Calculated properties

| compound | functional | Cr–Cl bond distance (reacting bond, first reactant) [Å] | Mayer bond order (MBO) of the reactive Cr–Cl bond in the first reactant | q_Hirshfeld(Cr) in the first reactant [e] | second reactant's reacting H–O bond length [Å] | second-reactant Mayer bond order for the H–O bond that undergoes reaction |
|---|---|---|---|---|---|---|
| gas-phase conversion of CrO2Cl2 to CrO2(OOH)Cl via protonolysis by H2O2 with release of HCl | ωB97X-D3(BJ) | 2.11 | 1.05 | 0.70 | 0.97 | 0.98 |